First-principles data

[HSE06] Cu₄ZnCdSn₂S₈ in #5, (001) in-plane biaxial strain of +1%: calculated bandgap energy = 1.35 eV
[PBEsol] Ni₃InSn₃ in #8: In-site bond length averaged over the 9 nearest neighbours = 2.880 angstrom
[PBEsol+SOC] Fe₂Cu₃Ge in #194: DOS within ~0.4 eV of E_F = 0.635 states/eV per atom, maximum spin magnetic moment on a single atom = 2.590 Bohr magnetons, maximum absolute site-resolved orbital moment m_orb = 0.073 Bohr magnetons
[HSE06+D3] CCl3F3Si in C2/m: calculated bandgap energy = 7.87 eV
[HISS] Cu₃NiAl₆ in #38: calculated bandgap energy = 0.00 eV
[PBEsol] SrTa2O6 in P4/mmm, -1% biaxial strain in the (001) plane (remark: doubtful): electron effective mass m* = 0.39 mₑ
[HSE06] TaTi₅Pt₂ in #115: min. optical phonon freq. at Γ (imag. as negative) = 114.7 cm^-1
[PBEsol] Ag₂ZnSiO₄ in #7, (010) in-plane biaxial strain of +1.5%: elastic strain energy = 2.707 meV/atom, mean in-plane stress (negative in compression) = 2.418 GPa
[r2SCAN] La₃Fe₂O₃P₂ in #139, +1.5% [100]/[001] shear strain: calculated bandgap energy = 0.00 eV
[HSE06] Al₃NiRh in #156: incompressibility = 149 GPa
[HSE06+D3(BJ)] C₆H₃F₃ in #15, at p = 6 GPa: min. optical phonon freq. at Γ (imag. as negative) = 55.63 cm^-1
[PBEsol] LaCoPtSi₂ in #129: incompressibility = 148 GPa